Crystal  Space group  Case  Method  Cell volume per atom [A^3/atom]
Br6 Pb1 Zr1  P312, #149  -  vdW-DF-C09  33
Nb1 P2 Ta1  P6̄m2, #187  uniaxial strain ∥ [11̄00]: -3%  PET-OMAD-S (machine-learned potential)  15
Ge1 Si7  P4̄m2, #115  -  r2SCAN meta-GGA  20
Al1 Ga3 In4 N7 P1  Pm, #6  -  GFN1-xTB (tight binding)  16
Mg4 Sb4 Sr1 Yb1  P2/m, #10  -  PBEsol+U  29
Au1 Hf1  Pm3̄m, #221  -  r2SCAN meta-GGA  19
Al1 As6 Ga3 In2  P3m1, #156  -  DFT (PBEsol)  24
As2 Ga1 In1  Cm, #8  -  DFT-LDA  25
Cu1 Ni3  Pmmm, #47  -  PET-OMat-S (machine-learned potential)  11
Mg2 O4 Sn1 Zn1  I4mm, #107  at 4 GPa  PET-OMat-S+D3(BJ) (machine-learned potential)  11
In2Ga5P7  R3m  +0.75% biaxial strain in the (0001) plane  DFT (PBE)  23
Hf1 N4 Nb2 V1  P2/m, #10  -  r2SCAN meta-GGA  11